First-principles data

Task: estimate the r2SCAN+rVV10 result for Co$_2$MnTe$_6$ (C2/m).
Answer: electrons per atom (filled shells, Co 3d) 8.0, band centre from the Fermi level (filled shells, Co 3d) -1.64 eV, electrons per atom (filled shells, Mn 3d) 5.6, band centre from the Fermi level (filled shells, Mn 3d) -3.31 eV, electrons per atom (filled shells, Te 5s) 1.9 and band centre from the Fermi level (filled shells, Te 5s) -11.41 eV

Q: What does DFT (r2SCAN) give for Remeika phase Sm$_3$Rh$_4$Sn$_{13}$?
A: The energy of formation is -0.57 eV/atom.

Task: estimate the DFT (r2SCAN) result for Li$_4$SnSe$_4$ (Pnma).
Answer: electron density of states mass 1.6 m_e, effective density of conduction states at 300 K 4.9e+19 per cm³, distance to the next conduction band 0.00 eV, hole mass 0.98 m_e, hole density of states mass 1.3 m_e and effective density of valence states at 300 K 3.7e+19 per cm³

Task: estimate the DFT (r2SCAN) result for TaPdCu (P-6m2).
Answer: energy of formation -0.15 eV/atom